First-principles data

melt-quenched amorphous InGaZnO$_{4}$ (quench rate 3 K/ps), In atom (with a share of the trapped electrons; neighbours O at 2.15, 2.21, 2.22, 2.28 and 2.59 Å; nearest metal In at 2.96 Å; 1.9 Å from the defect) at an O vacancy (charge 0; the missing O was bonded to 2 In and 1 Zn; nearest metals In at 1.8 Å, In at 1.9 Å, Zn at 2.0 Å, Ga at 3.0 Å and Zn at 3.4 Å)
functional: LAK on r²SCAN geometries
remark: such values missed their lab check, which had only other elements; a learned potential made the glass
¹¹⁵In nuclear quadrupole coupling constant (C_Q): 281 MHz
asymmetry η$_{Q}$ of the quadrupole coupling tensor: 0.10